Calculated properties

Task: estimate the DFT-r2SCAN result for a neutral La interstitial in La3SeS2 [P-3m1] (24-atom cell).
Answer: density of states within about 0.4 eV of the Fermi level 0.512 states/eV per atom

Task: estimate the OFR2 result for N substituting for O (2-fold site) in Ba5V5O14 [P-3m1] (1 in 14).
Answer: density of states within about 0.4 eV of the Fermi level 0.265 states/eV per atom, spin polarisation near the Fermi level 86.68 %, net spin moment of the cell 6.005 μB and largest spin moment on one atom 1.923 μB

Task: estimate the MS-B86bl result for C15 TaV2 [Fd-3m].
Answer: density of states within about 0.4 eV of the Fermi level 1.336 states/eV per atom

Q: What does DFT-r2SCAN give for a Nb atom occupying a Ti lattice site (site 5 of 5) in Ti₅Ga₁₁ [P4mm] (10% Nb doping)?
A: The density of states within about 0.4 eV of the Fermi level is 0.350 states/eV per atom.

Q: What does DFT-HSE06 give for a N atom occupying a B lattice site in Pt₃B [P222₁] (1/8 substitution)?
A: The density of states within about 0.4 eV of the Fermi level is 0.335 states/eV per atom.

Task: estimate the rVV10 result for a N atom occupying a Se lattice site (site 1 of 2) in niobium diselenide [P6₃/mmc] (12.5% N doping).
Answer: density of states within about 0.4 eV of the Fermi level 0.529 states/eV per atom

Q: What does DFT-r2SCAN give for Hg substituting for Ga (3-fold site) in Ba5Ga5Sn [P-6m2] (1 in 20)?
A: The density of states within about 0.4 eV of the Fermi level is 0.337 states/eV per atom.

Task: estimate the HISS result for a neutral Sn vacancy in Yb₂SnGe₂ [P4/mbm] (30-atom supercell) (remark: doubtful).
Answer: density of states within about 0.4 eV of the Fermi level 0.330 states/eV per atom